{"compound": "MnGa2I4Br4", "space_group": "C2/m, #12", "method": "r²SCAN+U+rVV10", "total magnetic moment per atom [μB per atom]": 0.00}
{"compound": "Fe2GaSi", "space_group": "Pm-3m, #221", "method": "r2SCAN", "total magnetic moment per atom [μB per atom]": 0.07}
{"compound": "LiMnP2S6", "space_group": "C2/c, #15", "method": "r²SCAN+rVV10", "total magnetic moment per atom [μB per atom]": 0.00}
{"compound": "Ta12O29(AsO4)", "space_group": "C2", "method": "r2SCAN", "total magnetic moment per atom [μB per atom]": 0.02}